Calculated properties

We ran r²SCAN+rVV10 on Rh_6 on fully CH3-terminated Si(111) (one CH3 on each top Si atom) (lowest flat-lying form) (remark: an atom lies within the surface; the lowest form lies wholly beneath the top layer; the flat form isn't level) and found that its shortest Rh-Rh distance in the cluster is 2.76 Å, its nearest-neighbor distance to a surface Si atom is 2.30 Å, its Σm_Hirshfeld over the cluster atoms (spin only) is 0.0 Bohr magnetons and its E_adh, frozen free-cluster reference (positive = bound) is 24.59 eV.